Simulation summary

## CuV2Si2 (P4/mbm)
HLE17 results
calculated band gap: 0.0 eV